Ti2AlN (R3m, rhombohedral) by GGA-PBEsol -> density of states within about 0.4 eV of the Fermi energy 0.449 states/eV per atom